Simulation summary

Si–N bond cleavage in SiF3-N(CH3)SiH3 (a cluster model of SiCN) by OH⁻ in aqueous solution, with 3 extra explicit water molecules and 1 M etchant, via an associative route | ωB97M-V/SMD//B3LYP-D4 (remark: this method missed its lab check) | ΔE(IM3, adduct) relative to separated reactants -119.7 kJ mol⁻¹ | electronic energy of the fourth transition structure (breaking of the Si–N bond) measured from the reactants at infinite separation -117.2 kJ mol⁻¹ | product complex (PC) electronic energy relative to infinitely separated reactants -178.9 kJ mol⁻¹